Crystal, Case, Theory, Remark, Nuclear quadrupole coupling constant C_Q of ²H [MHz], Quadrupolar asymmetry parameter η_Q
a-InGaZnO4, "H atom (neighbours Ga at 1.90 Å (which has 4 O), In at 1.97 Å (5 O); nearest O at 2.48 and 2.61 Å) at an O vacancy holding one H (charge +1; as H on metal; the missing O was bonded to 1 In and 2 Ga; nearest metals Ga at 1.9 Å, Ga at 2.1 Å, In at 2.3 Å, Zn at 2.8 Å and Zn at 3.1 Å)", LAK on r2SCAN geometries, "such values missed their lab check, which had only other elements; a learned potential made the glass; includes a lasting rearrangement of the glass", 0.046, 0.23